Calculated properties

Q: What does r²SCAN give for ScNiIrSi3 (I4/mmm)?
A: The electronic DOS at the Fermi energy is 0.34 per eV per atom.

Q: What does r²SCAN give for Mn3AsN (I4/mcm, tetragonal)?
A: The electronic DOS at the Fermi energy is 0.092 per eV per atom.

Q: What does r²SCAN give for Ca4AuGe3 (Pmm2, orthorhombic)?
A: The electronic DOS at the Fermi energy is 0.54 per eV per atom.

Q: What does r²SCAN give for V3Fe5B2 (P4/mbm, tetragonal)?
A: The electronic DOS at the Fermi energy is 0.38 per eV per atom.